Calculated properties

Fm-3m NbN (100)/I41/amd ThCl4 (001) by r2SCAN+rVV10 with HSE06 band edges (remark: this method failed a lab check: a barrier's change between two metals on one substrate) → electron injection barrier 0.531 eV, hole injection barrier 4.55 eV
Nb (110) on polar orthorhombic hafnia-type ZrO2 (110) by r2SCAN+rVV10 with HSE06 band edges → electron injection barrier 1.48 eV
R-3m PdCoO2 (01-12)/P63/mmc Sc2O2S (0001) by r2SCAN+rVV10 with HSE06 band edges (remark: this method failed a lab check: a barrier's change between two metals on one substrate) → electron injection barrier 1.49 eV, hole injection barrier 1.75 eV
Fm-3m NdSb (100)/Pm-3m PbTiO3 (100) by r2SCAN+rVV10 with HSE06 band edges (remark: this method failed a lab check: a barrier's change between two metals on one substrate; 4f levels left out) → electron injection barrier 0.239 eV, hole injection barrier 2.47 eV
Fm-3m ZrN (100)/Fm-3m Cs2TeCl6 (100) by r2SCAN+rVV10 with HSE06 band edges (remark: this method failed a lab check: a barrier's change between two metals on one substrate) → electron injection barrier 1.28 eV, hole injection barrier 1.91 eV
Fm-3m Cu (100)/R-3 CaMgC2O6 (10-14) by r2SCAN+rVV10 with HSE06 band edges (remark: this method failed a lab check: a barrier's change between two metals on one substrate) → electron injection barrier 2.90 eV, hole injection barrier 4.30 eV
Pt(111) on InTaO4(010) (wolframite structure) by r2SCAN+rVV10 with HSE06 band edges → electron injection barrier 2.26 eV
amorphous MgZrO3 on 4H-SiC by r2SCAN with hybrid band edges (remark: a learned potential made the glass; this method failed a lab check: barrier for electrons) → conduction band offset (insulator relative to the semiconductor) 0.453 eV
Pm-3m SrTl (100)/P-31m BaSb2O6 (10-11) by r2SCAN+rVV10 with HSE06 band edges (remark: this method failed a lab check: a barrier's change between two metals on one substrate) → electron injection barrier 0.0724 eV, hole injection barrier 4.79 eV
Cmcm SrSn (010)/Cmc21 BaMgF4 (010) by r2SCAN+rVV10 with HSE06 band edges (remark: this method failed a lab check: a barrier's change between two metals on one substrate) → electron injection barrier 1.02 eV, hole injection barrier 8.45 eV
C2/m Nb2Se(001) on P-3m1 BaMg2As2(10-11) by r2SCAN+rVV10 with HSE06 band edges (remark: this method failed a lab check: a barrier's change between two metals on one substrate) → electron injection barrier 0.854 eV, hole injection barrier 0.720 eV
Fm-3m Au (110)/C2/m MgMoO4 (110) by r2SCAN+rVV10 with HSE06 band edges (remark: this method failed a lab check: a barrier's change between two metals on one substrate) → electron injection barrier 1.58 eV, hole injection barrier 3.54 eV
Im-3m Mo (100)/I-42m Zr3GeO8 (001) by r2SCAN+rVV10 with HSE06 band edges (remark: this method failed a lab check: a barrier's change between two metals on one substrate) → electron injection barrier 1.45 eV, hole injection barrier 4.27 eV
P63/mmc Zr (0001)/P63/mmc Al5C3N (0001) by r2SCAN+rVV10 with HSE06 band edges (remark: this method failed a lab check: a barrier's change between two metals on one substrate) → electron injection barrier 0.953 eV, hole injection barrier 1.35 eV
amorphous Nb0.6Ba0.4O1.9 on 4H-SiC by r2SCAN with hybrid band edges (remark: a learned potential made the glass; this method failed a lab check: barrier for electrons) → conduction band offset (insulator relative to the semiconductor) -0.351 eV
Fm-3m Al (111)/P63/mmc BaAgSb (10-10), fit 2 by r2SCAN+rVV10 with HSE06 band edges (remark: this method failed a lab check: a barrier's change between two metals on one substrate) → electron injection barrier 0.612 eV, hole injection barrier -0.258 eV
Pm-3n V3Sb (110)/Pnma Sb2Se3 (100) by r2SCAN+rVV10 with HSE06 band edges (remark: this method failed a lab check: a barrier's change between two metals on one substrate) → electron injection barrier 0.690 eV, hole injection barrier 0.651 eV
TaSe2/SnSe2 monolayer junction by r2SCAN+rVV10 with HSE06 band edges (remark: this method failed a lab check: a barrier's change between two contacts, against spectra) → electron injection barrier 0.508 eV, hole injection barrier 0.927 eV
monolayer α-In2Se3 (octahedral In down) on Os(0001) by r2SCAN+rVV10 with HSE06 band edges (remark: the sheet didn't stay whole; this method failed a lab check: a barrier's change between two contacts, against spectra) → electron injection barrier -0.170 eV, hole injection barrier 1.71 eV
P4/mmm TiAl (101)/Cmc21 Si2N2O (100) by r2SCAN+rVV10 with HSE06 band edges (remark: this method failed a lab check: a barrier's change between two metals on one substrate) → electron injection barrier 3.55 eV, hole injection barrier 3.10 eV
NiAl (110)/antimonene monolayer junction by r2SCAN+rVV10 with HSE06 band edges (remark: this method failed a lab check: a barrier's change between two contacts, against spectra) → electron injection barrier 0.655 eV, hole injection barrier 0.814 eV
I41/amd Sn (100)/C2/c Ta2O5 (111), fit 3 by r2SCAN+rVV10 with HSE06 band edges (remark: this method failed a lab check: a barrier's change between two metals on one substrate) → electron injection barrier 0.919 eV, hole injection barrier 3.77 eV
Pb (111) on SnO2 (100) by r2SCAN+rVV10 with HSE06 band edges → electron injection barrier -0.767 eV
P63/mmc Sr (0001)/Fd-3m C (111) by r2SCAN+rVV10 with HSE06 band edges (remark: this method failed a lab check: a barrier's change between two metals on one substrate) → electron injection barrier 3.88 eV, hole injection barrier 1.42 eV